cubic Cu (copper) (space group Fm-3m, no. 225), Ni diffusion via vacancies, on Cu's site, paired with a vacancy of Cu | r²SCAN | Bader charge of Ni (at the transition state): 0.04 e | magnetic moment of Ni (at the transition state): 0.0 μB | relaxation volume (at the transition state): -3.2 Å³ | shortest Ni-Cu distance (at the transition state): 2.33 Å
orthorhombic ZrSi2 (zirconium disilicide) (space group Cmcm, no. 63), (010) surface, outer planes as cut: Si2/Zr/Si/Si at depths of 0.0/2.1/2.9/4.5 Å, axes: 3.7 × 14.8 × 3.7 Å | RPBE//rev-vdW-DF2 (remark: not checked against measurements) | work function: 5.16 eV; vs measured: ZrSi2 (Cmcm): work function = 3.9 eV (approximate mid-value of reported values)
amorphous indium zinc oxide with an atomic In:Zn ratio of 1:1, In atom (bonded to 5 O; to 6 O without the defect; 2.59 Å from the defect) at an O vacancy holding two H (charge +2; as one H on metal and a hydroxyl; the missing O was bonded to 4 In; nearest metals In at 2.0 Å, In at 2.1 Å, In at 2.4 Å, In at 2.6 Å and In at 3.5 Å) | r²SCAN (remark: not checked against measurements; a learned potential made the glass; without the cell's charged background, about 0.2 eV higher per unit of positive charge; with the core hole its sign may differ) | initial-state In 1s binding-energy shift (relative to its element's mean in the defect-free film): -0.01 eV | initial-state In 1s binding-energy shift (relative to the same atom without the defect): 0.25 eV
gaseous Nb(OEt), name: ethoxoniobium | ωB97M-V//ωB97X-D3(BJ) (remark: the singlet is spin-contaminated, so the true gap may differ much) | electronic energy of the singlet relative to the quintet: 0.61 eV
gas-phase reaction Ti(NMe2)4(CO) → Ti(NMe2)4 + CO | ωB97M-V//PBE0-D3(BJ) (remark: not checked against measurements; a ligand is only loosely held) | bond dissociation enthalpy at 298 K: 9.0 kJ/mol | Gibbs energy of reaction at 298 K and 1 bar: -29 kJ/mol | Gibbs energy of reaction at 500 K and 1 bar: -56 kJ/mol | Gibbs energy of reaction at 700 K and 1 bar: -83 kJ/mol
amorphous Al2O3 with 7.2 OH per nm², reaction SiMe3Cl → SiC3H9* + Cl* (SiMe3Cl = chlorotrimethylsilane), 1.11 nm² cell, gas at 10 Pa | transition-state theory on ωB97M-V//r²SCAN+rVV10 (remark: r2SCAN+rVV10 missed its lab check on sticking probabilities; one patch of a glass that a learned potential made; the product can fall back, so it assumes a further step that takes 1 s; the slab has a lower form; with estimated vibrations) | log10 of the net rate per site in s⁻¹, ignoring competing reactions (150 °C): -4.4 | log10 of the net rate per site in s⁻¹, ignoring competing reactions (250 °C): -6.3 | log10 of the net rate per site in s⁻¹, ignoring competing reactions (350 °C): -7.6 | log10 of the net rate per site in s⁻¹, ignoring competing reactions (450 °C): -8.6
a free-standing (100) film of 6 cation layers cut from polar orthorhombic (Pca21) ZrO2, polar axis c, with 1 HF taken up on each face per 26 Å² cell | PBEsol on r²SCAN+rVV10 geometries (remark: not checked against measurements) | surface energy (mean of both faces, relative to the crystal and free HF at 0 K): 0.06 J/m2 | energy relative to the bulk monoclinic (P21/c) phase and free HF at 0 K: 68.2 meV per cation | energy of the crystal that it was cut from relative to the bulk monoclinic (P21/c) phase: 52.3 meV per cation | energy change from the bare film (per HF taken up, negative if favorable): -2.244 eV
reaction Ru(CH3)Cp(CO)2(g) + 14 N2O(g) → Ru(s) + 8 CO2(g) + 4 H2(g) + 14 N2(g) | rev-vdW-DF2 (remark: this method missed its lab check, putting depositions too far uphill) | electronic reaction energy: -32.50 eV | reaction free energy with each gas at 1 bar (200 °C): -40.91 eV | reaction free energy with each gas at 1 bar (300 °C): -42.40 eV | reaction free energy with each gas at 1 bar (400 °C): -43.92 eV
gas-phase reaction Si(NMe2)3(SMe) → Si(NMe2)3 + SMe | CCSD(T)//PBE0-D3(BJ) (remark: not checked against measurements) | bond dissociation enthalpy at 298 K: 377.7 kJ/mol
Ge(100)-(2×1):Cl with one Cl per dimer atom, etch step (*Ge)2(*GeCl)GeCl + HF(g) → (*Ge)2GeClF + *GeHCl (HF breaking the Ge-Ge dimer bond), 1.28 nm² cell | HSE06-D3(BJ)//r²SCAN+rVV10 with a ωB97M-V cluster correction (remark: not checked against measurements) | adsorption energy before reaction (negative if bound): -0.19 eV | reaction energy (from the separated reactants to the product): 0.31 eV
monoclinic hafnium(IV) oxide (space group P21/c, no. 14), Ag substitutional on Hf (AgHf) | DD-RSH-CAM | emission width at 300 K (hole capture at charge -3): 0.71 eV
CuAl2 (space group I4/mcm), Ar trapped at a vacancy of Cu, Ar next to 11 Al and 3 Cu, one Al atom moved from its own site to a site of Cu | RPBE on rescaled r²SCAN geometries (remark: not checked against measurements; the small cell strains the interstitial, raising its energy) | binding energy of interstitial Ar to the vacancy (positive if they attract, without zero-point energy): 1.59 eV | binding energy of interstitial Ar to the vacancy (positive if they attract, with zero-point energy from r2SCAN): 1.59 eV
the aqueous oxidation of the Ga-As bond of Ga(OH)2(H2O)-AsH2 (a cluster model of GaAs) by H2O2, 2 further explicit waters, etchant at 1 mol/L, multistep oxidation | ωB97M-V/C-PCM//B3LYP-D4 (remark: this method missed its lab check; B3LYP-D4 and ωB97M-V disagree, so the saddle may be misplaced; probably too high, as this functional overestimates saddles with a long O-O bond; the metal has fewer neighbors than in many solids, so may react far more easily than its film; the metal may hold too few waters; ωB97M-V's barriers on metals are below measured ones) | Gibbs energy barrier at 25 °C (largest rise from the reactants or any minimum reached first): 110.1 kJ/mol | log10 of the Eyring rate per bond in s⁻¹ (25 °C, 1 mol/L of etchant): -6.5
the reaction Ti(CH3)2Cp2* → Ti(CH3)Cp2* + CH3* on Si-terminated C54-TiSi2(111) precovered with 8.8 Si per nm², 1.82 nm² cell | rev-vdW-DF2 (remark: the search may have missed a lower arrangement of the layer) | Ti-C distance in the transition state (breaking bond): 2.27 Å | magnitude of the transition state's imaginary frequency (rigid slab): 56 cm-1 | net Bader charge on the adsorbate in the transition state: 0.13 e | zero-point correction to the forward barrier: 0.00 eV
rhombohedral Nb6Zn7 (space group R-3m, no. 166), r2SCAN structure | HSE06 + Boltzmann transport with a constant mean free path (remark: the same calculation in r2SCAN missed its lab check) | apparent carrier density from the size of the mean Hall coefficient at 295 K: 1.12 ×10²² cm⁻³ | Hall mobility at 295 K per nm of mean free path: 1.64 cm²/(V s)
rutile TiO2 supercell (8 formula units) with 1 Hf substituting for Ti, (001) film at -2% biaxial strain, space group C2/m, the ideal rutile cell's axes a ≤ b | GGA-PBEsol (remark: not checked against measurements) | lattice constant a: 4.538 Å | lattice constant b: 4.538 Å | lattice constant c: 3.016 Å | volume per formula unit: 31.06 Å³ | largest deviation of a cell angle from 90°: 0.7 degrees